DFT results

| crystal | symmetry | case | functional | remark | result |
|---|---|---|---|---|---|
| a-InGaO (In:Ga = 2:1) | - | O atom (neighbours In at 2.09 Å (which has 5 O), In at 2.11 Å (6 O), In at 2.28 Å (6 O), In at 2.46 Å (6 O)), non-defective cell, melt-quench realization 6, spectrum broadened by 1 eV, photon energies calibrated using the experimental ZnO peak | r²SCAN with a full core hole | such values missed their lab check; a learned potential made the glass | onset of the O K-edge absorption (where the cross-section reaches 0.25 Mb) 531.47 eV; centroid of the O K-edge absorption (over 528 to 548 eV) 538.47 eV; peak energy of the O K-edge absorption (1st of 4 peaks) 533.1 eV; peak energy of the O K-edge absorption (2nd of 4 peaks) 538.4 eV; peak energy of the O K-edge absorption (3rd of 4 peaks) 540.4 eV; peak energy of the O K-edge absorption (4th of 4 peaks) 546.3 eV |
| amorphous multicomponent oxide with In, Ga and Zn cations in a mole ratio of 3:2:1 | - | hydroxyl's O at interstitial H (charge -1; with two electrons trapped on metals) | HSE06 ΔSCF on r²SCAN geometries | a learned potential made the glass; without the cell's charged background, about 0.2 eV higher per unit of positive charge; most sites may ionize in a larger cell; some sites aren't minima in HSE06; some sites include a lasting rearrangement of the glass; most sites are probably less stable than at charge +1 | core-level O 1s binding-energy shift (relative to its element's mean in the defect-free film, mean over the 6 sites where it's bonded to 1 In and 1 Ga) 1.43 eV; core-level O 1s binding-energy shift (relative to its element's mean in the defect-free film, mean over the 3 sites where it's bonded to 1 In, 1 Ga and 1 Zn) 0.66 eV |
| α-cristobalite SiO2(101) slab with 4.9 single Si–OH groups per square nanometer of surface | - | reaction O-Si(SiCl3)(OH)2* + H2O → O-Si(OH)3* + SiHCl3 (co-reactant's ligand exchange; following O-H* + Si2Cl6 → O-Si(SiCl3)Cl2* + HCl and then O-Si(SiCl3)Cl2* + H2O → O-Si(SiCl3)Cl(OH)* + HCl and then O-Si(SiCl3)Cl(OH)* + H2O → O-Si(SiCl3)(OH)2* + HCl; the grafted Si is bonded to one O of the surface; SiCl3 = trichlorosilyl), calculated in a cell of 1.63 square nanometers | r²SCAN+rVV10 | - | Hirshfeld charge of the reacting H atom (at the transition state) 0.17 e; highest occupied level of the slab (after the step, with any gaseous product gone, relative to vacuum) -7.81 eV; lowest unoccupied level of the slab (after the step, with any gaseous product gone, relative to vacuum) -1.54 eV; change in the cell's outward dipole (after the step, with any gaseous product gone, from the surface before the step) 0.22 e Å |
| pristine Mo(110) slab | - | band of the rock of CH3 bonded to three Mo (the higher in wavenumber of 2 such; one mode per cell) at the reacting site after the step AlMe2(OiPr) → AlMe(OiPr)* + Me*, cell covering 1.1 square nanometres | DFT-PBEsol | such values missed their lab check in r2SCAN+rVV10; the product may have lower forms | harmonic wavenumber 593 cm-1 |
| regular Si-O bond near the interface of HfO2/nitrided SiO2 on Si(001) | - | 1.4 Å into the amorphous SiO2 from interface 2, the first interface of SiO2 with HfO2, total charge 0, reaction: among the atoms of Si-O + a free H atom, a step that breaks Hf-O and Hf-O and forms Hf-O, Hf-O, Hf-O and O-H | DFT-HSE06 | one path at one site in one model; a more direct path may be much lower; the path may cross electronic states; may include a change elsewhere in the stack; not checked against measurements | forward barrier 1.08 eV |
| elementary step CH3NC(CH3)NCH* + O* → CH3NC(CH3)NC* + OH* on Co(0001) | - | - | harmonic transition-state theory on RPBE//rev-vdW-DF2 | - | log10 of the forward rate constant in s⁻¹ (200 °C, per site at unit coverages) 0.4; log10 of the forward rate constant in s⁻¹ (300 °C, per site at unit coverages) 2.6; log10 of the forward rate constant in s⁻¹ (400 °C, per site at unit coverages) 4.2; log10 of the backward rate constant in s⁻¹ (300 °C, per site at unit coverages) 1.2 |
| Ta(CH3)3Cl2* → Ta(CH3)2Cl2* + CH3* on Al-terminated Al3Ta(110) with 17.2 preadsorbed Al atoms/nm² | - | 1.4 nm² of surface per periodic cell | harmonic transition-state theory on RPBE//rev-vdW-DF2 | may be too fast, as any rise to the separated fragments isn't counted; DFT didn't follow the whole path | log10 of the reaction probability per collision from the gas (300 °C) -17.9 |
| a-InZnO (In:Zn = 1:5) | - | Zn atom (bonded to 4 O at 1.95 to 2.04 Å), defect-free quenched configuration #5 | r²SCAN with semicore states | such values missed their lab check; a learned potential made the glass | quadrupole coupling C_Q of ⁶⁷Zn 34.4 MHz |
| HfO2 | Pca21 | W on Hf's site, charge +1, spin 1/2, about C1 symmetry, nucleus: O with 1 W at 2.01 Å and 3 Hf at 2.15 to 2.36 Å, 2.01 Å from the atom with the most spin | DFT-HSE06 | the electron may be partly the host's own | isotropic ¹⁷O hyperfine coupling a 2.06 MHz; axial ¹⁷O hyperfine coupling b (A∥ = a + 2b) -4.22 MHz; quadrupole coupling eQVzz/h of ¹⁷O -2.85 MHz; field-gradient asymmetry η 0.78; net spin on the atom (in its Voronoi cell) 0.025 electrons; net p spin on the atom (in its PAW sphere) 0.002 electrons |
| antimony in place of an tungsten atom in amorphous W64B20N16 | - | site average | DFT-r2SCAN | not checked against measurements; a learned potential made the glass; other atoms move most in some hops; some hops don't start from their lowest state; only 2 sites gave a value; sites were chosen for an easy hop of the host's atom | barrier to hop into a neighbouring W vacancy 0.20 eV |
| pseudomorphic Al0.25Ga0.75N on GaN(0001) | - | Ga atom (bonded to 3 N at 1.86 to 1.87 Å; 2.4 Å from the defect's centre; 0.8 Å into the GaN from the interface at the Ga face (0001) of GaN) at an N vacancy (charge +3; 1.6 Å into the GaN from the interface at the Ga face (0001) of GaN) in a stack | HSE06 ΔSCF | atoms' shifts narrowly missed their lab check; one small model of the interface; the alloy is an ordered stand-in | core-level Ga 2p binding-energy shift (relative to the mean line inside the GaN without the defect) 2.03 eV |
| non-crystalline Y2O3 | - | one triplet O2 molecule, energetically preferred site in one glass model, centered 2.05 Å from the nearest atom of the unperturbed network, closest approach O–O at 2.58 Å | rev-vdW-DF2 on r²SCAN+rVV10 geometries | not checked against measurements; a learned potential made the glass; bonds of the glass change; the search can miss sites where the gas takes an electron or reacts; the gas is partly an ion, which semilocal DFT favours | solution energy (from the free gas, negative if bound) -0.10 eV |